{"formula": "SnSrO3", "sg": "Imma", "case": "substitutional Fe impurity at the Sn site (FeSn), 1 out of 6", "xc": "DD-RSH-CAM", "M_tot per cell [μ_B]": 4}
{"formula": "AlAgS2", "sg": "P3m1", "case": "substitutional Ta impurity at the Ag site (TaAg), 1 out of 9", "xc": "r2SCAN+rVV10", "M_tot per cell [μ_B]": 3.976, "highest spin moment of any atom [μ_B]": 1.503}
{"formula": "Cu4TiMg", "sg": "P4/mmm", "case": "neutral Ti-on-Cu antisite (TiCu) (9-fold site), 24 atoms per supercell", "xc": "DFT-r2SCAN", "remark": "doubtful", "M_tot per cell [μ_B]": 4.521}
{"formula": "wolframite-type GaTaO4", "sg": "P2/c", "case": "Na substituting for Ta, 1 in 8", "xc": "DFT-PBEsol", "M_tot per cell [μ_B]": 4, "highest spin moment of any atom [μ_B]": 0.613}
{"formula": "BaB2VO6", "sg": "R-3", "case": "substitutional Hg impurity at the B site (Hg_{B}), 1 out of 8", "xc": "DFT-r2SCAN", "M_tot per cell [μ_B]": 3, "highest spin moment of any atom [μ_B]": 0.907}
{"formula": "PbLaCsF6", "sg": "P3", "case": "neutral Li interstitial (Li_{i}), 27 atoms per supercell", "xc": "r2SCAN+rVV10", "M_tot per cell [μ_B]": 1, "highest spin moment of any atom [μ_B]": 0.125}
{"formula": "ScRbTe2", "sg": "P63/mmc", "case": "neutral Sc vacancy (VSc), 32 atoms per supercell", "xc": "DFT (LDA)", "remark": "doubtful", "M_tot per cell [μ_B]": 0.970}
{"formula": "rock-salt CdS", "sg": "Fm-3m", "case": "Sc substituting for Cd, 1 in 16", "xc": "PBEsol+SOC", "remark": "doubtful", "M_tot per cell [μ_B]": 0.445, "highest spin moment of any atom [μ_B]": 0.017}
{"formula": "YF3", "sg": "P-3c1", "case": "neutral Li interstitial (Li_{i}), 24 atoms per supercell", "xc": "DFT-r2SCAN", "M_tot per cell [μ_B]": 1, "highest spin moment of any atom [μ_B]": 0.153}
{"formula": "CaSc2O4", "sg": "I41/amd", "case": "P substituting for O, 1 in 16", "xc": "DFT-r2SCAN", "M_tot per cell [μ_B]": 1, "highest spin moment of any atom [μ_B]": 0.327}
{"formula": "CrSbSe3", "sg": "Pnma", "case": "Hg substituting for Sb, 1 in 8", "xc": "DFT (LDA)", "M_tot per cell [μ_B]": 23, "highest spin moment of any atom [μ_B]": 3.316}
{"formula": "Mg6SSe5", "sg": "C2/m", "case": "Sb substituting for S, 1 in 4", "xc": "HLE17", "M_tot per cell [μ_B]": 1.018, "highest spin moment of any atom [μ_B]": 0.293}
{"formula": "ordered Cd0.875Zn0.125Se0.125Te0.875", "sg": "Cm", "case": "substitutional Sb impurity at the Te site (SbTe) (site 3 of 7), 1 out of 21", "xc": "r2SCAN+D3(BJ)", "remark": "doubtful: the moment doesn't fit the electron count, so bands are partly filled on this k-mesh", "M_tot per cell [μ_B]": 0.556, "highest spin moment of any atom [μ_B]": 0.126}
{"formula": "Cr3InMg2S8", "sg": "R-3m", "case": "substitutional Fe impurity at the Mg site (FeMg), 1 out of 4", "xc": "DFT-PBEsol", "remark": "not the ground state", "M_tot per cell [μ_B]": 22, "highest spin moment of any atom [μ_B]": 3.115}
{"formula": "Co2TiO4", "sg": "Imma", "case": "Zr substituting for Ti, 1 in 4", "xc": "DFT-r2SCAN", "remark": "not the ground state", "M_tot per cell [μ_B]": 24, "highest spin moment of any atom [μ_B]": 2.629}
{"formula": "AuCs2As", "sg": "Cmcm", "case": "neutral Au vacancy (VAu), 32 atoms per supercell", "xc": "DD-RSH-CAM", "remark": "doubtful", "M_tot per cell [μ_B]": 1}
{"formula": "ordered Ga0.875Al0.125Se0.875S0.125", "sg": "P3m1", "case": "substitutional Ge impurity at the Ga site (GeGa) (site 4 of 7), 1 out of 21", "xc": "DFT (LDA)", "remark": "doubtful", "M_tot per cell [μ_B]": 0.241, "highest spin moment of any atom [μ_B]": 0.043}
{"formula": "FeTlF6", "sg": "R-3", "case": "neutral Li interstitial (Li_{i}), 32 atoms per supercell", "xc": "DFT-PBEsol", "M_tot per cell [μ_B]": 19.05, "highest spin moment of any atom [μ_B]": 3.781}
{"formula": "PbZrO3", "sg": "Pbam", "case": "P substituting for O (site 5 of 5), 1 in 24", "xc": "r2SCAN+rVV10", "M_tot per cell [μ_B]": 1, "highest spin moment of any atom [μ_B]": 0.444}
{"formula": "SnHgAg2Se4", "sg": "Pmn21", "case": "substitutional Mo impurity at the Ag site (MoAg), 1 out of 8", "xc": "DFT-r2SCAN", "M_tot per cell [μ_B]": 1, "highest spin moment of any atom [μ_B]": 0.791}
{"formula": "chalcopyrite SnCdP2", "sg": "I-42d", "case": "substitutional Ca impurity at the Sn site (CaSn), 1 out of 10", "xc": "DFT-HSE06", "remark": "doubtful", "M_tot per cell [μ_B]": 0.250, "highest spin moment of any atom [μ_B]": 0.016}
{"formula": "Li2TlI3", "sg": "P-4m2", "case": "neutral I interstitial, 48-atom cell", "xc": "DFT-PBEsol", "M_tot per cell [μ_B]": 0.999, "highest spin moment of any atom [μ_B]": 0.258}
{"formula": "cubic antiperovskite Ca3GeO", "sg": "Pm-3m", "case": "Zr substituting for Ca, 1 in 21", "xc": "AM05", "remark": "doubtful: the moment doesn't fit the electron count, so bands are partly filled on this k-mesh", "M_tot per cell [μ_B]": 1.852, "highest spin moment of any atom [μ_B]": 1.010}
{"formula": "Al2O3", "sg": "Pbcn", "case": "substitutional Zr impurity at the Al site (ZrAl), 1 out of 16", "xc": "DFT-r2SCAN", "M_tot per cell [μ_B]": 1}